* isolated neutral Ne–La atom pair, pair energy minus the sum of the isolated-atom energies, lowest state found: scalar-relativistic r²SCAN (remark: not checked against measurements; r2SCAN's free La atom has a configuration that isn't the lowest in CCSD(T)) two-body interaction energy at 1.5 Å separation 13.28 eV, two-body interaction energy at 1.6 Å separation 9.220 eV, two-body interaction energy at 1.8 Å separation 4.415 eV, two-body interaction energy at 2 Å separation 2.034 eV, two-body interaction energy at 2.2 Å separation 0.899 eV, two-body interaction energy at 2.4 Å separation 0.408 eV
* isolated neutral Kr–Tc atom pair, lowest electronic state found, head-on collision, vs. center-of-mass energy: scalar-relativistic PBE0 (remark: not checked against measurements) closest-approach distance at 1 eV 2.357 angstrom, closest-approach distance at 3 eV 2.042 angstrom, closest-approach distance at 10 eV 1.720 angstrom, closest-approach distance at 30 eV 1.443 angstrom, closest-approach distance at 100 eV 1.151 angstrom, closest-approach distance at 300 eV 0.901 angstrom
* InGaZnO4:Ti (R3m) at a doping concentration of 7.7×10²⁰ cm⁻³ (6.25% of Ga replaced), Ga/Zn layer-ordered crystal, periodic neutral dopants, pristine r2SCAN cell, no SOC: LAK on r²SCAN geometries (remark: not checked against measurements) Fermi energy E_F above the conduction-band minimum (CBM) 0.937 eV
* tetragonal SnP: r²SCAN+SOC + Boltzmann transport (remark: the same calculation in r2SCAN missed its lab check) electrical resistivity due to phonon scattering at 295 K, current along a 6.04 μΩ cm, electron-phonon resistivity at 295 K along [001] 47.5 μΩ cm, directionally averaged electron-phonon resistivity at 295 K 8.52 μΩ cm
* Rh vacancy on Rh-terminated Pnma Rh2Si(100), lowest-energy termination, no surface reconstruction: r²SCAN + transition-state theory with r²SCAN vibrations (remark: this method missed its lab check on pure metals' adatoms; a lower form of the defect may exist) log₁₀(D_∥ / cm² s⁻¹) of the defect at 300 °C, parallel to [010] -7.2, log10(δD_s / cm³ s⁻¹) at 100 °C along [010], stoichiometric crystal -20.5, log10(δD_s / cm³ s⁻¹) at 300 °C along [010], stoichiometric crystal -17.2, log10(δD_s / cm³ s⁻¹) at 400 °C along [010], stoichiometric crystal -16.3
* first transition state in the aqueous oxidation of the Si-Si bond of SiF3-Si(SiH3)3 (a cluster model of silicon) by peracetic acid, 3 further explicit waters, etchant at 1 mol/L, multistep oxidation; at this point: Si-O forms and H transfer: B3LYP-D4/C-PCM interatomic distance r(Si-Si) for the bond to the departing group 2.333 angstrom, modulus of the imaginary frequency ω_i 228 cm-1, d(Si–O) of the forming bond 2.117 angstrom, ∠(forming bond, bond to LG) 90 °
* hydroxylated α-Al2O3(0001) (15.3 bridging OH/nm²), band of the antisymmetric Mo-F stretch of F bonded to Mo (the lower in wavenumber of 2 such; 2 modes per cell) at the reacting site after the step O-MoF5* + H2O → O-MoF4(OH)* + HF (earlier: MoF6 binds at O-H and loses F as HF), computational cell 1.4 nm² in area: rev-vdW-DF2 (remark: such values missed their lab check in r2SCAN+rVV10; the product may have lower forms; less sure, as it couples to atoms that were held) intensity-weighted ⟨ν̃_harm⟩ 549 cm-1
* the gas-phase dissociative ionization e⁻ + HfCl(OMe)2 → HfCl(OMe) + OCH3⁺ (rearranged) + 2 e⁻: ωB97M-V//ωB97X-D3(BJ) (remark: not checked against measurements; the spin-orbit correction may lower a closed shell slightly too much) minimum energy thermochemically required for the reaction at 0 K 12.07 eV
* Si-doped wurtzite ZnO with Si on 2.08% of cation sites and charge-compensating vacancies on 2.08% of cation sites, relaxed lattice parameters and positions (zero stress), one Zn46SiO48 SQS, no configurational averaging: r²SCAN+rVV10 mean in-plane Born effective charge of Zn (plane normal to c) 2.08 e, mean BEC of Zn along c 2.13 e, mean in-plane Born effective charge of Si (plane normal to c) 3.17 e, mean BEC of Si along c 3.44 e, mean in-plane Born effective charge of O (plane normal to c) -2.06 e, mean BEC of O along c -2.11 e
* α-cristobalite SiO2(101) slab bearing 4.9 single silanols (≡Si-OH) per square nanometer of surface, band of the antisymmetric Si-H stretch of SiH2 bonded to I and O (one mode per cell) at the reacting site after the step O-H* + SiH2I2 → O-SiH2I* + HI, computational cell 1.6 nm² in area: DFT-PBEsol (remark: such values missed their lab check in r2SCAN+rVV10; the product may have lower forms) band position (harmonic approximation) 2203 cm-1
* SiF3N(CH3)2 adsorbed on the Ni/Si-terminated NiSi(111) surface: rev-vdW-DF2 ΔZPE of adsorption 0.03 eV, adsorbate net charge from Bader charge analysis -0.05 e, work function change upon adsorption at one adsorbate per 1.16 nm² -0.84 eV, highest adsorbate normal-mode frequency (harmonic approximation) 3033 cm-1
* aqueous [Ge(C2H4NO2)(OH)5]²⁻, octahedral, singlet, ligand bound by 1 amine N; ligand, in any protonation state: glycinate: ωB97M-V/SMD//B3LYP-D4 with no outer waters HOMO level -9.672 eV, LUMO energy (may be a diffuse state) 0.864 eV, ΔE_solv (continuum model) -873.2 kJ/mol, dipole moment relative to the centre of mass 10.18 D
* gas-phase reaction Zn(nBu)Cl → ZnHCl + C4H8, C4H8: 1-butene: PBE0-D3(BJ) (remark: not checked against measurements) enthalpy of activation, ΔH‡, at T = 298 K for one step 198.5 kJ/mol, molar entropy of activation for one step at 298 K and 1 bar -13 J/(mol K)
* HCHO adsorbed on Ru/Si-terminated CsCl-type RuSi(110): rev-vdW-DF2 ΔZPE of adsorption 0.09 eV, adsorbate net charge from Bader charge analysis -0.97 e, work function change upon adsorption at one adsorbate per 0.97 nm² 0.10 eV, highest adsorbate normal-mode frequency (harmonic approximation) 3011 cm-1
* initially bare Si0.5Ge0.5(100), with buckled dimers (p(2×2)), after adsorbing 8.2 Br per nm², reaction 1/2 Br2(g) → Br(surface), periodic surface cell, 1.23 nm² in area: HSE06//r²SCAN+rVV10 (remark: r2SCAN+rVV10 missed its lab check on metals; a rebuilt layer, which a real surface needn't reach; one random arrangement of the alloy) integral reaction energy at this coverage, averaged from zero coverage -1.66 eV, interval-averaged reaction energy (coverage from 6.5/nm² to the current coverage) -0.33 eV
* monoclinic ZrO2 [P21/c], Cd on Zr's site, charge 0: DFT (r2SCAN) avg. Bader charge (4 Zr sites, 3.5 Å from defect center) 2.66 e, avg. Bader charge (2 O sites, 3.6 Å from defect center) -1.30 e, QTAIM charge of a single Zr atom 4.0 Å away from the defect centre 2.64 e, QTAIM charge of a single O atom 4.5 Å away from the defect centre -0.75 e, QTAIM charge of a single Zr atom 5.4 Å away from the defect centre 2.67 e